high quartz (O₂Si) was studied in DFT-PBE (remark: doubtful), where its hole effective mass (harmonic mean over directions) equals 2.843 mₑ.

A slab model of the (110) surface of AlCo (about 8 Å thick, with Pt for the outermost Al) was studied in DFT (LDA), where its average DOS within approximately ±0.2 eV of the Fermi level equals 1.270 states/eV per atom, its spin polarization around the Fermi energy equals -51.40 % and its max. atomic spin moment ms equals 1.289 μB.